Computed values

When MoCl5 adsorbed on a full inhibitor layer of butanoic acid (bound by nPrCOOH + NH2* → C4H7O2* + NH3; 4.3 per nm²), less one molecule per cell, on amorphous Si3N4 film surface with NH2 and NH site densities of 4.3 and 4.3 nm⁻², respectively (supercell area 1.16 nm², p_gas = 10 Pa) is calculated with transition-state theory on HSE06-D3(BJ)//r²SCAN+rVV10 (remark: not checked against measurements; one patch of a glass that a learned potential made; the slab has a lower form; with estimated vibrations), the log10 of the equilibrium fractional coverage by the intact molecule at 400 °C, ignoring reactions is -7.9. We ran transition-state theory on r²SCAN+rVV10 on dichlorodimethylsilane adsorbed on clean TiN (100) facet (supercell area 1.16 nm², p_gas = 10 Pa) (remark: not checked against measurements) and found that its log10 of the equilibrium fractional coverage by the intact molecule at 250 °C, ignoring reactions is -0.1. We ran transition-state theory on r²SCAN+rVV10 on HfCl4 adsorbed on a full inhibitor layer of 3-hexyne (bound by hexyne → C6H9* + ½ H2; 3.0 per nm²) on clean platinum (111) surface (supercell area 1.67 nm², p_gas = 10 Pa) (remark: not checked against measurements; with estimated vibrations) and found that its log10 of the equilibrium fractional coverage by the intact molecule at 250 °C, ignoring reactions is -8.5. When tetrakis(tert-butoxo)hafnium adsorbed on a full inhibitor layer of bis(dimethylamino)dimethylsilane (bound by SiMe2(NMe2)2 + H* → SiC4H12N* + C2H7N; 2.1 per nm²), less one molecule per cell, on a-SiO2 (4.1 OH/nm²) (supercell area 1.45 nm², p_gas = 10 Pa) is calculated with transition-state theory on ωB97M-V//r²SCAN+rVV10 (remark: not checked against measurements; crowded by its periodic images; one patch of a glass that a learned potential made; the reference layer relaxed to a lower form; the slab has a lower form; with estimated vibrations), the log10 of the equilibrium fractional coverage by the intact molecule at 250 °C, ignoring reactions is -5.9. We ran transition-state theory on rev-vdW-DF2//r²SCAN+rVV10 on RuO4 adsorbed on a full inhibitor layer of trichloro(propyl)silane (bound by Si(nPr)Cl3 → SiC3H7Cl* + 2 Cl*; 1.3 per nm²) on clean ruthenium (0001) surface (supercell area 1.57 nm², p_gas = 10 Pa) (remark: not checked against measurements; with estimated vibrations) and found that its log10 of the equilibrium fractional coverage by the intact molecule at 250 °C, ignoring reactions is 0.0. When tetrakis(dimethylamido)molybdenum adsorbed on a full inhibitor layer of (dimethylamino)trimethylsilane (bound by SiMe3(NMe2) + H* → SiC3H9* + C2H7N; 2.7 per nm²) on a-Al2O3 (7.2 OH/nm²) (supercell area 1.11 nm², p_gas = 10 Pa) is calculated with transition-state theory on HSE06-D3(BJ)//r²SCAN+rVV10 (remark: not checked against measurements; one patch of a glass that a learned potential made; the slab has a lower form; with estimated vibrations), the log10 of the equilibrium fractional coverage by the intact molecule at 250 °C, ignoring reactions is -8.4. We ran transition-state theory on r²SCAN+rVV10 on (cyclopentadienyl)tris(dimethylamido)hafnium adsorbed on a full inhibitor layer of 3-hexyne (bound by hexyne → C6H9* + ½ H2; 3.4 per nm²), less one molecule per cell, on clean tungsten (110) surface (supercell area 1.48 nm², p_gas = 10 Pa) (remark: not checked against measurements; with estimated vibrations) and found that its log10 of the equilibrium fractional coverage by the intact molecule at 250 °C, ignoring reactions is -5.5. When HfCl4 adsorbed on a full inhibitor layer of aniline (bound by aniline + OH* → C6H6N* + H2O; 4.2 per nm²), less one molecule per cell, on a-HfO2 (6.7 OH/nm²) (supercell area 1.19 nm², p_gas = 10 Pa) is calculated with transition-state theory on r²SCAN+rVV10 (remark: not checked against measurements; it binds more strongly between the inhibitors; one patch of a glass that a learned potential made; rates may be too high at low temperature; with estimated vibrations), the log10 of the equilibrium fractional coverage by the intact molecule at 250 °C, ignoring reactions is -7.8. We ran transition-state theory on r²SCAN+rVV10 on acetone adsorbed on clean copper (111) surface (supercell area 0.88 nm², p_gas = 10 Pa) and found that its log10 of the equilibrium fractional coverage by the intact molecule at 250 °C, ignoring reactions is -6.1. When SiH4 adsorbed on Si(110), with one H on each top Si atom (1.25 nm² cell, gas at 10 Pa) is calculated with transition-state theory on r²SCAN+rVV10 (remark: not checked against measurements), the log10 of the equilibrium fractional coverage by the intact molecule at 250 °C, ignoring reactions is -8.5. We ran transition-state theory on rev-vdW-DF2//r²SCAN+rVV10 on HfCl4 adsorbed on a full inhibitor layer of 3-hexyne (bound by hexyne → C6H9* + ½ H2; 3.3 per nm²), less one molecule per cell, on clean molybdenum (110) surface (supercell area 1.54 nm², p_gas = 10 Pa) (remark: not checked against measurements; it binds more strongly between the inhibitors; with estimated vibrations) and found that its log10 of the equilibrium fractional coverage by the intact molecule at 250 °C, ignoring reactions is -9.2. When MoO2Cl2 adsorbed on a full inhibitor layer of acetylacetone (enol) (bound by Hacac + OH* → C5H7O2* + H2O; 3.0 per nm²) on hydroxylated monoclinic ZrO2(-111), with 4.5 bridging OH per nm² (1.33 nm² cell, gas at 10 Pa) is calculated with transition-state theory on HSE06-D3(BJ)//r²SCAN+rVV10 (remark: not checked against measurements; with estimated vibrations), the log10 of the equilibrium fractional coverage by the intact molecule at 400 °C, ignoring reactions is -8.3.